Computed values

the reaction Ru(CH3)Cp(CO)2* → Ru(CH2)Cp(CO)2* + H* on Ru(0001) precovered with 7.5 CO per nm² (surface cell area 1.59 nm²) was studied in RPBE//rev-vdW-DF2 (remark: the reactant is unbound in this method, so this means little), where its activation barrier relative to the adsorbed reactant equals 0.48 eV.